First-principles data

ZrO2 [P42/nmc], -1.5% biaxial strain in the (001) plane by PBEsol → computed E_gap 4.1 eV; vs experiment: unstrained ZrO2 (tetragonal, P42/nmc): band gap 5.8 eV
ordered EuZr₀.₅Ti₀.₅O₃ [No. 123] by LDA (remark: doubtful) → density of electronic states g(E) within roughly 0.2 eV on either side of the Fermi level 0.552 states/eV per atom, degree of spin polarisation around E_F 78.16 %
PbTiO3 [Amm2], +1% biaxial strain in the (001) plane by GW (G0W0 from PBE) → computed E_gap 4.0 eV
ordered Cd₀.₅Zn₀.₅O [No. 141] by PBEsol → formation energy per atom -1.2 eV atom⁻¹
SnGeSi₄ [No. 8], [100] axis strained by +2.4%, remaining dimensions unchanged by MACE-MPA-0 (machine-learned potential) → energy relative to the unstrained structure 4.933 meV per atom, applied uniaxial stress (σ > 0 for tension) 2.615 GPa
ordered Hf₀.₇₅Zr₀.₂₅O₂ [No. 121], biaxial ε_∥ = +1.5%, (100) plane by PBE → lattice parameter c 10.66 Å, mass density 8.954 g/cm^3, nearest-neighbor distance averaged over all atoms 2.075 Å, shortest Zr nearest-neighbour distance 2.077 Å, first-shell Zr bond distance (max.) 2.077 Å, strain along the (100) plane normal -0.590 %
ordered Cd₀.₅Hg₀.₅Se [No. 156] by PBE0 → computed minimum vertical band gap 0.926 eV
Pb3Hf2TiO9 [Pm] by PW91 (remark: doubtful) → electron band mass 1.37 m_0